DFT results

We ran SevenNet-0 (machine-learned potential) on Cd2Hg3ZnS6 in Cm and found that its formation energy from the elements is -0.40 eV/atom.
We ran r2SCAN on MgHgZnTe3 in Cm and found that its lowest q = 0 optical phonon frequency ν$_{opt}$ (minus sign if imaginary) is 30.19 cm⁻¹, its orientation-averaged phonon thermal conductivity at 300 K is 2.059 W m⁻¹ K⁻¹ and its average lattice thermal conductivity of the isotopically pure crystal at 300 K is 2.082 W m⁻¹ K⁻¹.
Measurements on SrWO4 (tetragonal, I41/a) find a formation enthalpy of -1639.7 kJ/mol (298 K). We ran PBEsol on rhombohedral SrWO$_4$ in R$\bar{3}$m and found that its formation energy from the elements is -2.43 eV/atom.
When trigonal Al$_3$AsSb$_2$ in P3m1 (-0.8% biaxial strain parallel to (0001)) is calculated with r2SCAN, the perpendicular strain ε$_⊥$ along the (0001) normal is 0.406 %.